First-principles data

SiO2 (amorphous, 4.1 surface OH per nm²), O atom (in C2H7OSi; bonded to H and Si; accepting an H bond from O) of the adsorbed product of the step O-SiMe2(NMe2)* + H2O → O-SiMe2(OH)* + HNMe2 (earlier: SiMe2(NMe2)2 binds at O-H and loses NMe2 as HNMe2), at a coverage of 0.69/nm² by HSE06 ΔSCF on r2SCAN+rVV10 geometries (remark: its lab check passed, but had no case like this; one small patch, and a learned potential made the glass; the surface is metastable, as it has a lower form; the product may have lower forms) → O 1s BE (vs. E_vac of the adsorbate-free surface, one-point calibration to experiment) 538.58 eV, E_B(O 1s) − E_B(substrate O 1s) 0.41 eV
clean In2O3(111) (bixbyite, space group Ia-3), surface O atom (bonded to 2 In, and to Hf of the adsorbate; 0.3 Å above the adsorbate-free surface's top heavy atom) beside the adsorbed product of the step HfCl4 → HfCl3* + Cl*, at a coverage of 0.56/nm² by r2SCAN ΔSCF on r2SCAN+rVV10 geometries (remark: its lab check passed, but had no case like this; the product may have lower forms) → O 1s BE (vs. E_vac of the adsorbate-free surface, one-point calibration to experiment) 534.97 eV, E_B(O 1s) − E_B(substrate O 1s) 0.03 eV, O 1s initial-state shift vs. the substrate line -0.19 eV, O 1s final-state shift vs. the substrate line 0.22 eV
InGaZnO4 (amorphous, 6.9 surface OH per nm²), O atom (in Cl3HOTa; bonded to H and Ta) of the adsorbed product of the step O-TaCl4* + H2O → O-TaCl3(OH)* + HCl (earlier: TaCl5 binds at O-H and loses Cl as HCl), at a coverage of 0.86/nm² by HSE06 ΔSCF on r2SCAN+rVV10 geometries (remark: its lab check passed, but had no case like this; one small patch, and a learned potential made the glass; the surface is metastable, as it has a lower form; the product may have lower forms) → O 1s BE (vs. E_vac of the adsorbate-free surface, one-point calibration to experiment) 537.03 eV, E_B(O 1s) − E_B(substrate O 1s) 2.49 eV
amorphous Al2O3 with 7.2 OH per nm², surface O atom (bonded to O and 2 Al; 1.9 Å below the adsorbate-free surface's top heavy atom) beside reacted XeF2 (split into Xe (with no bond to the surface) and 2 × F (on Al)), coverage 0.90 per nm² by r2SCAN ΔSCF on r2SCAN+rVV10 geometries (remark: its lab check passed, but had no case like this; one small patch, and a learned potential made the glass; the surface is metastable, as it has a lower form; other products may be lower; less sure, as electrons probably drifted into a level that the hole pulls down) → O 1s BE (vs. E_vac of the adsorbate-free surface, one-point calibration to experiment) 538.65 eV, E_B(O 1s) − E_B(substrate O 1s) 2.62 eV, O 1s final-state shift vs. the substrate line 0.04 eV
hydroxylated m-HfO2(-111) slab with 2.3 singly coordinated and 2.3 bridge-bonded OH groups per nm² of surface, surface O atom (bonded to Hf, and to Si of the adsorbate; accepting an H bond from O; level with the adsorbate-free surface's top heavy atom) beside the adsorbed product of the step O-SiMe2(NMe2)* + H2O → O-SiMe2(OH)* + HNMe2 (earlier: SiMe2(NMe2)2 binds at O-H and loses NMe2 as HNMe2), at a coverage of 0.76/nm² by r2SCAN ΔSCF on r2SCAN+rVV10 geometries (remark: its lab check passed, but had no case like this; the product may have lower forms) → O 1s BE (vs. E_vac of the adsorbate-free surface, one-point calibration to experiment) 535.55 eV, E_B(O 1s) − E_B(substrate O 1s) 0.35 eV, O 1s initial-state shift vs. the substrate line -0.37 eV, O 1s final-state shift vs. the substrate line 0.72 eV
clean (110) surface of InP, O atom (bonded to H and C, and to In of the surface) of intact adsorbed EtOH, at a coverage of 0.68/nm² by r2SCAN ΔSCF on r2SCAN+rVV10 geometries (remark: its lab check passed, but had no case like this) → O 1s BE (vs. E_vac of the adsorbate-free surface, one-point calibration to experiment) 538.06 eV
a-HfO2 and a-SiO2 between two TiN(001) electrodes (+1.7 O/nm²), O atom (bonded to 1 Al at 1.89 Å, 2 Hf at 2.07 to 2.16 Å and 1 Ti at 2.22 Å; bonded to the added Al; 2.1 Å into the amorphous HfO2 from the electrode's outer plane) at Al on N's site (2.3 Å into the amorphous HfO2 from the electrode's outer plane) in a stack by r2SCAN ΔSCF (remark: atoms' shifts narrowly missed their lab check; one small model of the interface; includes a wider rearrangement of the stack; atoms move off their sites; the oxide's binding energies are probably too high) → XPS binding energy of O 1s with respect to the Fermi level, calibrated to a single experimental line 531.89 eV
TiN(001)/m-HfO2(010)/TiN(001) stack with 3.7 extra O atoms per nm², O atom (bonded to 4 Hf at 2.05 to 2.22 Å; 2.6 Å from the defect's centre; 4.5 Å into the monoclinic HfO2(010) from the electrode's outer plane) at interstitial O (2.0 Å into the monoclinic HfO2(010) from the electrode's outer plane) in a stack by PBEsol ΔSCF on r2SCAN geometries (remark: atoms' shifts narrowly missed their lab check; one small model of the interface; includes a wider rearrangement of the stack; the oxide's binding energies are probably too high) → XPS binding energy of O 1s with respect to the Fermi level, calibrated to a single experimental line 531.36 eV
pristine molybdenum (110) substrate, O atom (bonded to C and Si, and to Mo of the surface; one of 2 alike) of intact adsorbed Si(OEt)4, at a coverage of 0.89/nm² by RPBE ΔSCF on r2SCAN+rVV10 geometries (remark: its lab check passed, but had no case like this; partly dissociated, with a bond stretched by over 18%) → Fermi-referenced O 1s XPS binding energy calibrated to a single measured peak 531.94 eV
bare Si(100), with buckled dimers (p(2×2)), O atom (bonded to H and C, and to Si of the surface) of intact adsorbed iPrOH, coverage 0.85 per nm² by HSE06 ΔSCF on r2SCAN+rVV10 geometries → O 1s BE (vs. E_vac of the adsorbate-free surface, one-point calibration to experiment) 539.72 eV
bare Ru(0001), O atom (bonded to S, and to Ru of the surface; one of 2 alike) of intact adsorbed MeSO3H, coverage 0.99 per nm² by RPBE ΔSCF on r2SCAN+rVV10 geometries (remark: its lab check passed, but had no case like this; at best metastable, as a reacted form is lower) → Fermi-referenced O 1s XPS binding energy calibrated to a single measured peak 532.69 eV
orthorhombic Hf0.5Zr0.5O2 between W(001) electrodes with 6.0 more O per nm², O atom (bonded to 2 Zr at 2.00 to 2.20 Å and 1 W at 2.23 Å; 2.0 Å into the orthorhombic Hf0.5Zr0.5O2 from the electrode's outer plane that the polarization points towards) in a stack by PBEsol ΔSCF on r2SCAN geometries (remark: atoms' shifts narrowly missed their lab check; one small model of the interface; the stack has a lower, rebuilt form; the oxide's binding energies are probably too high) → XPS binding energy of O 1s with respect to the Fermi level, calibrated to a single experimental line 530.31 eV
bare hexagonal La2O3(0001), surface O atom (bonded to H and 3 La; 0.4 Å above the adsorbate-free surface's top heavy atom) beside reacted acetic acid (split into C2H3O2 (on La) and H (on O)), coverage 0.83 per nm² by r2SCAN ΔSCF on r2SCAN+rVV10 geometries (remark: its lab check passed, but had no case like this; other products may be lower; a little less sure, as it converged slowly) → O 1s BE (vs. E_vac of the adsorbate-free surface, one-point calibration to experiment) 535.97 eV
clean (110) surface of NiAl, O atom (in OS; bonded to S, and to Al of the surface) of reacted SOCl2 (split into OS (on Al and Ni) and 2 × Cl (on Al and Ni)), at a coverage of 1.08/nm² by RPBE ΔSCF on r2SCAN+rVV10 geometries (remark: its lab check passed, but had no case like this; other products may be lower) → Fermi-referenced O 1s XPS binding energy calibrated to a single measured peak 529.97 eV
hydroxylated monoclinic ZrO2 (-111) facet with 4.5 μ-OH groups per nm², O atom (in C5H6OZr; bonded to H and Zr, and to Zr of the surface) of the adsorbed product of the step (O)2Zr(C5H5)(NMe2)* + H2O → (O)2Zr(C5H5)(OH)* + HNMe2 (earlier: ZrCp(NMe2)3 binds at O-H and loses NMe2 as HNMe2, then the grafted group loses NMe2 as HNMe2 to another O-H), at a coverage of 0.75/nm² by HSE06 ΔSCF on r2SCAN+rVV10 geometries (remark: its lab check passed, but had no case like this; the product may have lower forms) → O 1s BE (vs. E_vac of the adsorbate-free surface, one-point calibration to experiment) 535.82 eV, E_B(O 1s) − E_B(substrate O 1s) 1.19 eV
SiO2/4H-SiC(1-100), mean line of the regular O atoms inside the amorphous SiO2 in a stack by PBEsol ΔSCF on HSE06 geometries (remark: one small model of the interface) → O 1s core-electron binding energy (CEBE) from the 4H-SiC VBM, with one-line calibration to experiment 531.44 eV